First-principles data

| Crystal | Symmetry | System | Method | Remark | Result |
|---|---|---|---|---|---|
| Co | Fm-3m, #225 | tensile axis ∥ [110], all other σ_ij = 0 | PBEsol | not checked against measurements; in PBEsol an instability sets in before the peak | critical engineering strain ε_c at peak tensile stress 8.6 % |
| gaseous AlH(tBu) | - | name: (tert-butyl)hydridoaluminium | binary-encounter-Bethe (BEB) theory on G0W0 levels//ωB97X-D3(BJ) | not checked against measurements | electron-impact ionisation rate coefficient for Maxwellian electrons at kT = 2 eV 8.4e-16 m³/s; electron-impact ionisation rate coefficient for Maxwellian electrons at kT = 3 eV 5.1e-15 m³/s; electron-impact ionisation rate coefficient for Maxwellian electrons at kT = 5 eV 2.8e-14 m³/s; electron-impact ionisation rate coefficient for Maxwellian electrons at kT = 10 eV 1.3e-13 m³/s |
| product adduct Ta(N(CH3)2)I4···Al(N(CH3)2)2I of the gas-phase ligand exchange between TaI5 and Al(N(CH3)2)3 | - | singlet state | ωB97X-D3(BJ) | - | Ta-I bond length (bond that breaks during the reaction) 4.59 angstrom; Mayer bond order of the reaction's scissile Ta–I bond 0.04; Al-N bond length (bond that breaks during the reaction) 3.96 angstrom; Mayer bond order of the reaction's scissile Al–N bond 0.00; Ta–N distance (bond formed in the reaction) 1.89 angstrom; Mayer bond order for the tantalum–nitrogen bond established in the course of the reaction 1.46 |
| 4H-SiC | - | Al–F complex (Al(Si)–F(C)), 4H polytype, charge 0, on the C site with 4 Si at 1.89 Å and the Si site with 4 C at 1.89 to 1.90 Å, atom: F with 1 Si at 1.70 Å and 1 Al at 1.85 Å, part of the defect | HSE06 ΔSCF on r2SCAN geometries | such values missed their lab check, which had only other elements | ΔE_B(F 1s) relative to F_C (q = +1) -0.53 eV |
| Mo3Al intermetallic | Pm-3n, #223 | - | PBEsol on rescaled r2SCAN geometries | not checked against measurements | bulk ballistic G/A along [110] (T = 300 K) 0.485 ×10¹⁵ S/m² |
| GaN (gallium nitride) | - | In–vacancy complex (In(Ga)–V(Ga)), charge -2, spin 1/2, about Cs symmetry, nucleus: Ga with 4 N at 1.85 to 1.99 Å, 3.84 Å from the atom with the most spin, mean of 2 alike | HSE06 | the isotropic part lacks core polarization | isotropic hyperfine parameter a(⁶⁹Ga) -6.34 MHz; axial hyperfine coupling constant b of ⁶⁹Ga (with A∥ = a + 2b) 0.29 MHz |
| the aqueous equilibrium [Y(C2H7O7P2)(H2O)6]²⁺ + H2O ⇌ [Y(C2H6O7P2)(H2O)7]⁺ + H⁺ | - | ligand, in any protonation state: 1-hydroxyethane-1,1-diphosphonate | LC-ωPBE-D3(BJ)/SMD//B3LYP-D4 with no outer waters and a literature proton hydration energy | the same calculation in ωB97M-V/SMD missed its lab check; the method's mean absolute error on like measurements is 4.1 log units | acidity constant pK_a at 25 °C 0.4 |
| α-quartz SiO2(0001) slab carrying 9.7 geminal silanols per nm², onto which 2.8 HCl per nm² were placed | - | one impact of a neutral 25 eV Ar atom, incident along the normal, on a line that passes 1.88 Å from Cl 2.1 Å above the top and 0.48 Å from H 0.6 Å above the top, slab at 0 K, depths below the host's highest atom, negative above it | r2SCAN molecular dynamics | the total energy wasn't well conserved; one trajectory, not a mean | PE gain (t = 1.2 fs) -0.01 eV; PE gain (t = 7.1 fs) 0.03 eV; PE gain (t = 13 fs) 0.39 eV; PE gain (t = 19 fs) 1.68 eV; PE gain (t = 25.1 fs) 3.19 eV; PE gain (t = 31.5 fs) 3.21 eV |
| pristine Mo(110) | - | band of the C-O stretch of O bonded to C and two Mo (the 3rd highest in wavenumber of 3 such; one mode per cell) at the reacting site after the step Ru(dmbd)(CO)3 → Ru(dmbd)(CO)2* + CO* (dmbd = 2,3-dimethylbutadiene), cell area 1.1 nm² | r2SCAN+rVV10 | not checked against measurements; the product may have lower forms | per-cell infrared absorption intensity for light polarized normal to the surface 3.6 km/mol |
| a rearranged form of amorphous Ta2O5 with OH, after adsorbing 3.1 HCl per nm² | - | 1.27 nm² cell | HSE06//r2SCAN+rVV10 | one patch of a glass that a learned potential made; the starting surface has a lower form | VBM of the upper half of the slab vs. vacuum -8.26 eV; CBM of the slab's upper half vs. vacuum -3.93 eV |
| amorphous In-Ga-Zn oxide (In:Ga:Zn = 2:3:1) | - | O atom (bonded to 1 In and 2 Ga; 2.30 Å from the defect) at interstitial H (charge +1; as a hydroxyl; nearest metals Ga at 2.3 Å, Ga at 2.6 Å, In at 2.6 Å, In at 3.0 Å and Ga at 3.0 Å) | r2SCAN | not checked against measurements; a learned potential made the glass; without the cell's charged background, about 0.2 eV higher per unit of positive charge; with the core hole its sign may differ | initial-state O 1s core-level binding energy shift relative to the O average in the defect-free film 0.50 eV; ΔE_B(O 1s, initial state) with respect to the same site in the defect-free cell 0.04 eV |
| InGaZnO4 (indium gallium zinc oxide) | P2/m, #10 | N–H complex (N(O)–H(i)), cation-ordered model, O sublattice site surrounded by 2 Ga + 2 Zn at 2.03 Å on average, spin moment 1 μB at charge +1 and 0 μB at charge 0, higher-energy local minimum at charge +1 | DD-r2SCAN | one charge is never the lowest (negative U); the pair isn't bound at some charges | mass-weighted displacement ΔQ between charge states +1 and 0 4.02 amu^½ Å; maximum atomic displacement between charge states +1 and 0 0.41 angstrom |
| C on O's site near the interface of amorphous SiO2 on amorphous InGaZnO4 | - | 2.2 Å into the amorphous InGaZnO4 from interface 2 | TASK | one site in one model; one charge is only metastable; the glass itself may hold the carrier; includes a wider rearrangement of the stack; an unsure charge correction; the same calculation in HSE06 missed its lab check | thermodynamic charge-state transition energy (+6/+4) measured from the valence band top of amorphous InGaZnO4 2.70 eV |
| reaction Ru(C2H5)Cp(CO)2* → Ru(C2H4)Cp(CO)2* + H* on Ru(10-15) precovered with 8.9 O per nm² | - | surface cell area 1.69 nm² | rev-vdW-DF2 | this method missed its lab check on clean surfaces' barriers; the layer has a lower arrangement that the search missed; the layer rearranges into a higher form than its reference, and a lower one may exist; the search may have missed a lower arrangement of the layer; it binds differently on the clean surface; further bonds break past the saddle | TS energy shift, covered minus clean surface, gas-referenced 1.75 eV |
| theta-Al2O3 | - | Mg–vacancy complex (Mg(Al)–V(O)), charge 0, spin 1/2, on the O site with 3 Al at a mean 1.83 Å and the Al site with 6 O at a mean 1.93 Å, about C1 symmetry, nucleus: O with 3 Al at 1.77 to 1.85 Å, 3.42 Å from the atom with the most spin | HSE06 | this charge is never the stable one | ¹⁷O HFC principal value A_ii (lowest in magnitude) -14.0 MHz; ¹⁷O principal hyperfine coupling constant (middle by magnitude) -14.0 MHz; ¹⁷O principal hyperfine coupling constant (largest in magnitude) -22.3 MHz; core contribution to the ¹⁷O Fermi contact term 1.82 MHz |
| amorphous oxide of In and Ga in the atomic ratio 1:5 | - | O atom (bonded to 3 In and 1 Ga; 2.83 Å from the defect) at an O vacancy holding one H (charge +1; as H on metal; the missing O was bonded to 1 In and 2 Ga; nearest metals Ga at 2.0 Å, In at 2.1 Å, Ga at 3.0 Å, Ga at 3.1 Å and Ga at 3.6 Å) | r2SCAN | such values missed their lab check; a learned potential made the glass | C_Q (e²qQ/h) of ¹⁷O -2.75 MHz; asymmetry parameter η of the electric field gradient tensor 0.35 |
| interstitial C near the interface of HfO2/SiO2 on Si(001) (model 2) | - | 0.1 Å into the amorphous SiO2 from interface 3, the second interface of SiO2 with HfO2, bonded to 2 O + 1 Si at charge +2, bonded to 1 Hf + 1 O + 1 Si at charge -1 | HISS | one site in one model; shallow levels aren't counted; includes a wider rearrangement of the stack | energetically favored charge state with E_F at the VBM of silicon 2 e; defect charge state with the Fermi level at the Si conduction band edge -1 e |
| acid-hydrolytic rupture of the Si–N linkage of SiF3-NHSi(OH)3 (a molecular model of silicon nitride) by H3O⁺ in aqueous media | - | 3 additional explicit water molecules, 1 M etchant, associative mechanism | ωB97M-V/SMD//B3LYP-D4 | this method missed its lab check | relative Gibbs energy of intermediate 3 (adduct, 25 °C, separated reactants = 0) 9.2 kJ mol⁻¹; fourth transition-state free energy with respect to infinitely separated reactants (silicon–nitrogen bond cleavage, 25 °C) 26.8 kJ mol⁻¹; Gibbs free energy of the product complex relative to the separated reactants at 25 °C -26.7 kJ mol⁻¹ |
| amorphous oxide of In and Zn in the atomic ratio 1:5 | - | Zn atom (bonded to 4 O; 3.48 Å from the defect) at an O vacancy holding one H (charge +1; as H on metal; the missing O was bonded to 2 In and 2 Zn; nearest metals Zn at 2.0 Å, Zn at 2.0 Å, In at 2.2 Å, In at 2.9 Å and Zn at 3.2 Å) | r2SCAN | not checked against measurements; a learned potential made the glass; without the cell's charged background, about 0.2 eV higher per unit of positive charge; with the core hole its sign may differ | initial-state Zn 1s core-level binding energy shift relative to the Zn average in the defect-free film 0.17 eV; ΔE_B(Zn 1s, initial state) with respect to the same site in the defect-free cell -0.02 eV |
| gas-phase oxidative addition Ru(Me-amd)2(CO) + N2H4 → Ru(Me-amd)2(NH2)2(CO) | - | Me-amd: N,N'-dimethylacetamidinate | ωB97X-D3(BJ) | - | Hirshfeld atomic charge on ruthenium in reactant 1 0.47 e; N-N bond length (reacting bond, second reactant) 1.42 angstrom; Mayer bond order of the reacting N–N bond in the second reactant 1.08; net atomic charge of the reacting N in reactant 2 by Hirshfeld partitioning -0.23 e |
| amorphous In-Ga-Zn oxide (In:Ga:Zn = 3:1:1) | - | O atom (of those within 4 Å) whose 1s level changes most at an O vacancy (charge +2) | r2SCAN with a full core hole | such values missed their lab check; a learned potential made the glass; some sites aren't minima in HSE06; some sites include a lasting rearrangement of the glass | 1σ width of the distribution of O K-edge spectral centroids over 34 absorbing sites 0.27 eV; O K-edge XAS centroid (528–548 eV, 1 eV broadening, calibrated to the measured ZnO peak, averaged over the 5 O sites bonded to 2 In, 1 Ga and 1 Zn) 538.31 eV; O K-edge NEXAFS centroid position (528 to 548 eV, broadened by 1 eV, energy axis calibrated on the experimental ZnO peak, mean of the 4 absorbing sites with a first coordination shell of 3 In) 538.14 eV; O K-edge NEXAFS centroid position (528 to 548 eV, broadened by 1 eV, energy axis calibrated on the experimental ZnO peak, mean of the 4 absorbing sites with a first coordination shell of 4 In) 538.06 eV; O K-edge XAS centroid (528–548 eV, 1 eV broadening, calibrated to the measured ZnO peak, averaged over the 5 O sites bonded to 1 In, 1 Ga and 1 Zn) 538.64 eV |
| the reaction Ta(CH3OH)(CH3O)3(NH)* → Ta(CH3O)3(NH)* + CH3OH* on N-terminated ε-TaN(10-11) | - | - | RPBE//rev-vdW-DF2 | this method puts whole depositions too far uphill | energy change of the surface reaction, each species adsorbed on its own -0.96 eV |
| isolated Y atom on defective free-standing ML InSe (one V_Se, upper face) | - | - | r2SCAN+rVV10 | this method missed its lab check; a lower state that displaces an atom of the sheet isn't counted | binding energy at the most stable site, relative to the free atom (positive = bound) 4.16 eV; adsorption energy at the most stable site relative to bulk Y, negative if more stable than the bulk 0.18 eV; energy at the most stable site relative to an adatom on the pristine sheet -0.65 eV |
| amorphous oxide of In and Zn in the atomic ratio 2:1 | - | In atom (bonded to 6 O; 3.66 Å from the defect) at interstitial H (charge -1; as a hydroxyl; nearest metals Zn at 2.5 Å, In at 2.5 Å, Zn at 2.5 Å, In at 2.9 Å and Zn at 3.1 Å) | HSE06 on r2SCAN geometries | such values missed their lab check, which had only other elements; a learned potential made the glass; it may ionize in a larger cell; metals trap two of the electrons, and in HSE06 such forms are almost never as stable as charge +1 | nuclear quadrupole interaction constant C_Q(¹¹⁵In) 189 MHz |
| amorphous In-Ga-Zn-O (In:Ga:Zn = 3:2:1) | - | Ga atom (bonded to 4 O; 3.46 Å from the defect) at an O vacancy holding two H (charge 0; as two H on metals; the missing O was bonded to 3 In and 1 Ga; nearest metals In at 2.1 Å, Ga at 2.2 Å, In at 2.4 Å, In at 2.4 Å and Ga at 3.7 Å) | HSE06 on r2SCAN geometries | such values missed their lab check; a learned potential made the glass | ⁷¹Ga C_Q -11.9 MHz |
| a single Ta adatom on monolayer MoSe2 | - | - | rev-vdW-DF2 | the same calculation in r2SCAN+rVV10 missed its lab check on metal adatoms; a closer site of lower spin may have been missed; the adatom is metastable, as it's lower once it enters or rearranges the surface | energy change on adsorbing an isolated atom on the surface (negative if bound) -2.333 eV |
| hexafluorobutadiene adsorbed on W(110), with half a layer of O in threefold hollows (2×1) | - | non-dissociative adsorption, θ = 0.88 nm⁻² | r2SCAN+rVV10 | - | shortest bond length between an F atom of the adsorbate and an W atom of the surface 2.43 angstrom; shortest bond length between an C atom of the adsorbate and an W atom of the surface 2.21 angstrom; largest change in carbon-carbon bond length on adsorption 0.182 angstrom; largest change in carbon-fluorine bond length on adsorption 0.143 angstrom |
| HfZrO4 (hafnium zirconium oxide) | Pc, #7 | C–Sr complex (C(O)–Sr(Hf)), polar orthorhombic phase, Hf and Zr in alternate (001) planes, charge 0, at a 3-fold site of O, C1 symmetry, atom: the defect's C, with 2 O and 2 Zr as neighbours | r2SCAN | the structure may be metastable in r2SCAN | ω_E (stiffest axis, all other atoms clamped) 869 cm⁻¹; Einstein wavenumber along the intermediate principal axis (all other atoms fixed) 586 cm⁻¹; single-atom vibrational frequency in the softest direction with all other atoms frozen 529 cm⁻¹ |
| IrO2 (iridium oxide) | P42/mnm, #136 | rutile-type, (001)[010] shear, all other stress components relaxed | r2SCAN | run without spin, though a magnetic state lies lower at the highest stress | bond distance r_Ir–O (bond with the largest elongation, shear strain 35.9%) 2.097 angstrom; bond distance r_Ir–O (bond with the largest elongation, shear strain 36.8%) 2.088 angstrom; bond distance r_Ir–O (bond with the largest elongation, shear strain 38.5%) 2.073 angstrom |
| c-BAs | - | Sb-for-B substitution (Sb(B)), net magnetization 1 μB (q = +1), 0 μB (q = 0) | HISS | other motions may carry the capture; such barriers missed their lab check, and real ones can be far lower | Marcus activation energy for electron capture by the defect in charge state +1 0.08 eV |
| O/TiN(111) (1 ML in bulk-continuation N sites, 1/3 of the O present as OH) | - | C atom (in C2H6In; bonded to 3 H and In; one of 2 alike) of the adsorbed product of the step O-H* + InMe3 → O-InMe2* + CH4, adsorbate coverage of 1.08 per nm² | r2SCAN on r2SCAN+rVV10 geometries | an idealized termination; the product may have lower forms | Bader charge on C in the ground state -0.39 e |
| vacant O site near the interface of SiO2 on 4H-SiC (0001) and (000-1) | - | 5.6 Å into the amorphous SiO2 from interface 2, the C face, (000-1), of 4H-SiC against SiO2, total charge 0, reaction: Si-Si + H2O → Si-OH + H-Si | RPBE | one path at one site in one model; an end point may not be fully relaxed; not checked against measurements | activation energy of the forward reaction 2.25 eV; reverse reaction barrier 3.04 eV; reaction energy, ΔE -0.79 eV |